Crystal & Case & Theory & Remark & Nd segregation energy relative to the central layer of the film, negative for favorable segregation [eV per Nd] \\
\hline
freestanding Hf$_{0.5}$Zr$_{0.5}$O$_2$ membrane with (101) faces and 6 cation layers, derived from the tetragonal P42/nmc polymorph & indexed on a 3.6 × 3.6 × 5.2 Å cell, Hf and Zr in alternate planes, bare, 2 Nd for Hf and 1 O vacancy per 45 Å² cell, dopants in the second cation layer & LDA on r2SCAN+rVV10 geometries & the same calculation in r2SCAN+rVV10 missed its lab check; the doped film is only metastable; includes the doped film's leaving its phase with the dopants in the middle & -0.229 \\
freestanding ZrO$_2$ membrane with (101) faces and 6 cation layers, derived from the tetragonal P42/nmc polymorph & indexed with a = 3.6 Å, b = 3.6 Å, c = 5.2 Å, no adsorbates, Nd-doped in the second cation layer, 2 Nd on Zr sites and 1 O vacancy per 45 Å² cell & r2SCAN+rVV10 & this method missed its lab check; the doped film is only metastable with the dopants in the middle; includes a rearrangement of a face with the dopants in the middle & -0.451 \\